Simulation summary

r2SCAN+rVV10 gives KInBr₂ (space group R3̄m, rhombohedral) a density of 3.68 g/cm³, an energy relative to the most stable decomposition products of 46 meV atom⁻¹ and a cohesive energy (E_coh) of 2.95 eV/atom. r2SCAN predicts that LiCoAlSi (space group F4̄3m, cubic) has a highest Γ-point phonon frequency without LO–TO splitting of 520 1/cm, a frequency of the lowest-lying optical mode of 244 1/cm and an RMS phonon frequency of 327 1/cm. the Bethe-Salpeter equation (on r2SCAN's bands, from G0W0's gap) gives Mg₃CdTa₂O₉ (space group P3c1, trigonal) (gap: G0W0) a computed first bright exciton energy (based on the G0W0 gap) of 5.28 eV. PBEsol predicts that Mg₂NbRhH₄ (space group P4/mmm, tetragonal) has a computed E_gap of 0.00 eV.